We ran r²SCAN+D4 on SbSF (P2₁, No. 4) and found that its E_hull (compound itself excluded from the hull) is 51 meV per atom.
When K₂PdTe₂ (Immm, No. 71) is calculated with HSE, the E_hull (compound itself excluded from the hull) is -24 meV per atom.
We ran r²SCAN on LaBiIrO₆ (P1̄, No. 2) and found that its E_hull (compound itself excluded from the hull) is 20 meV per atom.
When KAuTe (Pmma, No. 51) is calculated with rev-vdW-DF2, the E_hull (compound itself excluded from the hull) is 31 meV per atom.
When CuPS (Cc, No. 9) is calculated with HSEsol, the E_hull (compound itself excluded from the hull) is 24 meV per atom.
We ran r²SCAN+rVV10 on CaICl (P3̄m1, No. 164) and found that its E_hull (compound itself excluded from the hull) is 37 meV per atom.
We ran GGA-PBE on Rb₄ZrS₄ (P4̄2₁c, No. 114) and found that its E_hull (compound itself excluded from the hull) is -59 meV per atom.
We ran r²SCAN+U on Lu₄V₃ReO₁₄ (R3̄m, No. 166) and found that its E_hull (compound itself excluded from the hull) is 46 meV per atom.
We ran r²SCAN+rVV10 on K₂AgBS₃ (P1̄, No. 2) and found that its E_hull (compound itself excluded from the hull) is 28 meV per atom.
When Eu9O6N2Cl2 (R-3m) is calculated with GGA-PBE, the E_hull (compound itself excluded from the hull) is 13 meV per atom and the density of states at the Fermi energy is 1.24 per eV per atom.
We ran r²SCAN+U on SrLa₃ZnNiO₈ (Cm, No. 8) and found that its E_hull (compound itself excluded from the hull) is 6 meV per atom.
We ran r²SCAN on Pr₁₀Si₆O₂₀(CN₂)N₄ (P1, No. 1) and found that its E_hull (compound itself excluded from the hull) is 35 meV per atom.
We ran r²SCAN+U on CrTiSiO₅ (C2/c, No. 15) and found that its E_hull (compound itself excluded from the hull) is -1 meV per atom.
When BaAuTeF (P4/nmm) is calculated with r²SCAN+rVV10, the E_hull (compound itself excluded from the hull) is 55 meV per atom.
We ran r²SCAN on LaGdO₃ (P3m1, No. 156) and found that its E_hull (compound itself excluded from the hull) is 30 meV per atom.
When Cs3CuF6 (Fm-3m) is calculated with GGA-PBE, the E_hull (compound itself excluded from the hull) is 2 meV per atom.
We ran r²SCAN+rVV10 on K₂Ni₄GeP₃ (Pm, No. 6) and found that its E_hull (compound itself excluded from the hull) is 18 meV per atom and its density of states at the Fermi energy is 0.28 per eV per atom.
We ran r²SCAN on RuV₂O₆ (P4₂/mnm, No. 136) and found that its E_hull (compound itself excluded from the hull) is 14 meV per atom.
We ran GGA-PBE on Ti2CoCu3Al2 (Pn-3m) and found that its E_hull (compound itself excluded from the hull) is 24 meV per atom.
When VNi2Sb3 (Cmcm) is calculated with r²SCAN+rVV10, the E_hull (compound itself excluded from the hull) is 35 meV per atom.
We ran r²SCANh on GaAlP₂ (P6₃mc, No. 186) and found that its E_hull (compound itself excluded from the hull) is 6 meV per atom.
When SrCa₅P₄ (P3̄m1, No. 164) is calculated with LAK, the E_hull (compound itself excluded from the hull) is 9 meV per atom.
When Na₂BaCdP₂ (Pmc2₁, No. 26) is calculated with r²SCAN+rVV10, the E_hull (compound itself excluded from the hull) is -6 meV per atom.
When Sn3Ge2O10 (P21/c) is calculated with r²SCAN, the E_hull (compound itself excluded from the hull) is 59 meV per atom and the cohesive energy of the solid is 4.85 eV atom⁻¹.
When Zr2Pd3CuIn2 (R3m) is calculated with r²SCAN, the E_hull (compound itself excluded from the hull) is 8 meV per atom.
We ran GGA-PBE on Zr₅B₄Cl (P3m1, No. 156) and found that its E_hull (compound itself excluded from the hull) is 23 meV per atom.
When CaB2C6 (P6/mmm) is calculated with r²SCAN, the E_hull (compound itself excluded from the hull) is 34 meV per atom and the density of states at the Fermi energy is 0.038 per eV per atom.
When Bi₄O₅Se (P2/c, No. 13) is calculated with r²SCAN+rVV10, the E_hull (compound itself excluded from the hull) is 32 meV per atom.
When K₂CS₃·2H₂O (P1, No. 1) is calculated with r²SCAN, the E_hull (compound itself excluded from the hull) is 61 meV per atom.
We ran r²SCAN+rVV10 on LaYI₃ (C2/m, No. 12) and found that its E_hull (compound itself excluded from the hull) is 69 meV per atom.
When BaMnTc₂O₆ (P4₂mc, No. 105) is calculated with r²SCAN+U, the E_hull (compound itself excluded from the hull) is 86 meV per atom.
We ran r²SCAN+U on NiTeO₄ (I4₁md, No. 109) and found that its E_hull (compound itself excluded from the hull) is 35 meV per atom.